| formula | space group | functional | result |
|---|---|---|---|
| Sc$_6$RhAl$_2$ | P$\bar{6}$2m | r2SCAN | theoretical energy gap 0.0 eV |
| LaCu$_3$Ga$_2$ | P6$_3$/mmc | r2SCAN | closest Cu–Ga contact distance 2.43 Å; nearest-neighbour spacing d(Cu–Cu) 2.61 Å; closest La–Ga contact distance 3.17 Å |
| Ag2MgBr4 | I-42m | r2SCAN+rVV10 | closest Mg–Br contact distance 2.51 Å; closest Ag–Br contact distance 2.68 Å |
| Ag2PO4 | I4/mmm | r2SCAN | μ_Ag 0.16 μ_B; μ_O 0.08 μ_B |